- Hf4Pt2AlGa (Pmmm, orthorhombic), 1 + 1 superlattice: r2SCAN meta-GGA mean bond length at the Al site for 12-fold coordination 2.951 Å